Simulation summary

Q: What does LDA (VWN) give for tin zinc oxide (SnZnO2) [P4mm, No. 99] (remark: doubtful)?
A: The effective mass of electrons is 0.33 m_0.